Calculated properties

r2SCAN predicts that Co21Ti2B6 (Fm-3m, cubic) has an average Bader volume of Ti of 9.1 Å^3, an average Bader volume of Co of 10.5 Å^3 and an average Bader volume of B of 7.4 Å^3. r2SCAN gives OsMgF6 (R-3, rhombohedral) an average Bader volume of Mg of 4.5 Å^3, an average Bader volume of Os of 11.8 Å^3 and an average Bader volume of F of 14.3 Å^3. r2SCAN gives AlY5Si2 (I4/mcm, tetragonal) an average Bader volume of Y of 19.4 Å^3, an average Bader volume of Al of 43.6 Å^3 and an average Bader volume of Si of 31.4 Å^3. r²SCAN+rVV10 gives Ba2HOBr (Cmme, orthorhombic) an average Bader volume of Ba of 28.0 Å^3, an average Bader volume of O of 16.7 Å^3, an average Bader volume of H of 13.6 Å^3 and an average Bader volume of Br of 42.3 Å^3. r2SCAN gives Sn4Cu4Sc3 (Immm, orthorhombic) an average Bader volume of Sc of 12.6 Å^3, an average Bader volume of Cu of 15.8 Å^3 and an average Bader volume of Sn of 26.5 Å^3. r2SCAN predicts that Zr3Nb2Ir3 (P63/mcm) has an average Bader volume of Zr of 15.7 Å^3, an average Bader volume of Nb of 13.5 Å^3 and an average Bader volume of Ir of 24.5 Å^3. r²SCAN+rVV10 gives NpZnRbS3 (Cmcm, orthorhombic) an average Bader volume of Rb of 27.8 Å^3, an average Bader volume of Zn of 13.1 Å^3, an average Bader volume of Np of 20.6 Å^3 and an average Bader volume of S of 32.3 Å^3. r2SCAN gives Pt2IrRh4Fe (P2/m, monoclinic) an average Bader volume of Fe of 9.7 Å^3, an average Bader volume of Rh of 14.0 Å^3, an average Bader volume of Ir of 15.9 Å^3 and an average Bader volume of Pt of 15.5 Å^3. r²SCAN+U+rVV10 gives K2SrMnCl6 (P21/c) an average Bader volume of K of 21.3 Å^3, an average Bader volume of Sr of 18.3 Å^3, an average Bader volume of Mn of 11.3 Å^3 and an average Bader volume of Cl of 33.7 Å^3. r2SCAN gives SrNbIr (P4/nmm) an average Bader volume of Sr of 22.2 Å^3, an average Bader volume of Nb of 16.6 Å^3 and an average Bader volume of Ir of 37.6 Å^3. r2SCAN gives MnPrB4 (Pbam, orthorhombic) an average Bader volume of Pr of 16.4 Å^3, an average Bader volume of Mn of 10.2 Å^3 and an average Bader volume of B of 9.4 Å^3. r2SCAN gives Zr3Hf2 (C2/c, monoclinic) an average Bader volume of Hf of 26.0 Å^3 and an average Bader volume of Zr of 21.1 Å^3. r²SCAN+rVV10 gives NbNaTe2 (P63/mmc, hexagonal) an average Bader volume of Na of 9.6 Å^3, an average Bader volume of Nb of 16.8 Å^3 and an average Bader volume of Te of 36.9 Å^3. r2SCAN gives Pt3Zr (P63/mmc, hexagonal) an average Bader volume of Zr of 11.6 Å^3 and an average Bader volume of Pt of 17.9 Å^3. r²SCAN+rVV10 predicts that NpScBa2S6 (P21/c, monoclinic) has an average Bader volume of Ba of 26.7 Å^3, an average Bader volume of Sc of 10.0 Å^3, an average Bader volume of Np of 17.6 Å^3 and an average Bader volume of S of 29.2 Å^3. r2SCAN gives Ca9CdO10 (C2/m) an average Bader volume of Ca of 11.5 Å^3, an average Bader volume of Cd of 15.4 Å^3 and an average Bader volume of O of 15.4 Å^3. r2SCAN predicts that Cu2Pd9Sc (P4/mmm, tetragonal) has an average Bader volume of Sc of 9.7 Å^3, an average Bader volume of Pd of 16.0 Å^3 and an average Bader volume of Cu of 11.3 Å^3. r2SCAN predicts that NbGaSr4O8 (P21/c, monoclinic) has an average Bader volume of Sr of 16.9 Å^3, an average Bader volume of Ga of 9.2 Å^3, an average Bader volume of Nb of 8.8 Å^3 and an average Bader volume of O of 15.2 Å^3. r²SCAN+rVV10 predicts that C7H7Cl2CuNO (P-1, triclinic) has an average Bader volume of N of 12.6 Å^3, an average Bader volume of H of 5.6 Å^3, an average Bader volume of Cu of 11.9 Å^3, an average Bader volume of C of 9.6 Å^3, an average Bader volume of O of 15.2 Å^3 and an average Bader volume of Cl of 30.0 Å^3. r²SCAN+U+rVV10 predicts that Fe2O(SO4)2·7H2O (P-1, triclinic) has an average Bader volume of Fe of 7.6 Å^3, an average Bader volume of H of 1.7 Å^3, an average Bader volume of S of 3.5 Å^3 and an average Bader volume of O of 16.2 Å^3. r2SCAN predicts that Ba2La(CO3)3F (P21/m) has an average Bader volume of Ba of 23.5 Å^3, an average Bader volume of La of 17.5 Å^3, an average Bader volume of C of 3.2 Å^3, an average Bader volume of O of 14.4 Å^3 and an average Bader volume of F of 14.8 Å^3. r2SCAN predicts that ZnAg2 (C2/c, monoclinic) has an average Bader volume of Ag of 17.4 Å^3 and an average Bader volume of Zn of 13.8 Å^3. r2SCAN gives Al2NiLa6 (P-62m, hexagonal) an average Bader volume of La of 28.7 Å^3, an average Bader volume of Ni of 24.2 Å^3 and an average Bader volume of Al of 34.0 Å^3. r2SCAN predicts that Cm2SeF4 (R-3m, rhombohedral) has a ⟨V_Bader⟩(Cm) of 16.9 Å^3, an average Bader volume of Se of 30.3 Å^3 and an average Bader volume of F of 11.4 Å^3.